First-principles data

gas-phase dissociative ionization e⁻ + Sr(C5Me5)2 → Sr(C5Me5) + C5Me5⁺ + 2 e⁻ / B2GP-PLYP-D3(BJ)//ωB97X-D3(BJ) (remark: not checked against measurements) / thermochemical threshold energy at 0 K: 10.26 eV
Al vacancy on Au-terminated fluorite AuAl2(100), unreconstructed, termination with the lowest surface energy / r2SCAN + transition-state theory with r2SCAN vibrations (remark: this method missed its lab check on pure metals' adatoms; its lowest form is 2 × Al vacancy plus Al adatom; a lower form of the defect may exist; this ideal face wouldn't be stable in equilibrium) / log10 of the defect's own diffusion coefficient in cm²/s at 300 °C: -9.2 / log10 of the surface mass-transport diffusivity δD in cm³/s at 100 °C (stoichiometric crystal): -23.0 / log10 of the surface mass-transport diffusivity δD in cm³/s at 300 °C (stoichiometric crystal): -18.2 / log10 of the surface mass-transport diffusivity δD in cm³/s at 400 °C (stoichiometric crystal): -16.8